Simulation summary

Q: What does r²SCAN give for an O atom (bonded to 2 In and 2 Ga; to 2 In and 1 Ga without the defect; 3.16 Å from the defect) at interstitial H (charge +1; as a hydroxyl; nearest metals Zn at 2.3 Å, In at 2.6 Å, In at 2.6 Å, In at 2.6 Å and In at 3.0 Å) in non-crystalline In–Ga–Zn oxide with [In]:[Ga]:[Zn] = 3:1:1 (remark: such values missed their lab check; a learned potential made the glass; the structure isn't a minimum in HSE06; includes a lasting rearrangement of the glass)?
A: The C_Q (e²qQ/h) of ¹⁷O is 4.24 MHz and the ηQ is 0.63.

Q: What does LAK on r²SCAN geometries give for an O atom (bonded to 2 Ga and 1 Zn; 3.91 Å from the defect) at interstitial H (charge -1; as a hydroxyl; nearest metals Zn at 2.4 Å, Ga at 2.5 Å, Ga at 2.6 Å, Zn at 2.6 Å and Ga at 2.9 Å) in a-GaZnO (Ga:Zn = 1:1) (remark: such values missed their lab check; a learned potential made the glass; metals trap two of the electrons)?
A: The C_Q (e²qQ/h) of ¹⁷O is 4.84 MHz.